DFT results

Formula  Space group  Case  experiment  Theory  Remark  Electron affinity [eV]
InGaN2  Pmn21  (100) surface, 8.5 Å film  -  HSE06@PBE  -  4.55
Al$_2$Si$_2$O$_7$  -  thin (001)-oriented layer, ca. 9 Å thick, in the ordered crystal's own setting, outermost Al sites occupied by In  -  DFT-LDA  -  3.30
mercury telluride (HgTe)  F$\bar{4}$3m  (110) slab, 7.0 Å thick layer  HgTe (F-43m): electron affinity 5.5 eV  GGA-PBE  -  4.23
yttrium oxyiodide (YOI)  P4/nmm  free-standing 2D crystal, layer count 2  -  PBE+D3(BJ)  -  2.76
3R-molybdenum diselenide  R3m  free-standing 2D crystal, layer count 2  -  PBE+D3(BJ)  doubtful  3.89
InGaO$_3$  -  thin (100)-oriented layer, ca. 13 Å thick, in the ordered crystal's own setting, outermost In sites occupied by Sc  -  GGA-PBEsol  -  4.07
SnGeN2  Ima2  (010) surface, 7.7 Å film  -  GGA-PBE  -  3.35
Ge$_2$PBr  Pmn2$_1$  free-standing 2D crystal, 1 layer thick  -  rev-vdW-DF2  -  4.46
In$_2$SSe$_2$  Cm  free-standing 2D crystal, 1 layer thick  -  PBE+D3(BJ)  doubtful  5.23
magnesium fluoride (MgF$_2$)  -  thin (100)-oriented layer, film thickness ~9 Å  -  DFT-LDA  -  3.70
Sb$_2$STe$_2$  -  free-standing 2D crystal  -  rSCAN  doubtful  4.95
NaMo$_3$S$_3$  P6$_3$/m  (0001) slab, 8.9 Å thick layer  -  GGA-PBE  -  4.27